{"compound": "GaAs", "space_group": "F-43m, cubic", "system": "As-core 90° Shockley partial with As on the Ga site,, Burgers vector 1/6⟨112⟩, line along ⟨110⟩, glide plane (111), core structure: glide set, with the double-period reconstruction, one defect per 16.0 Å of line", "method": "HSE06 on r2SCAN geometries", "remark": "not checked against measurements; includes the potential of a charged line, which depends on the cell", "Fermi level above the bulk VBM at which the defect at the core changes between charge states 0 and -2 [eV]": 0.62}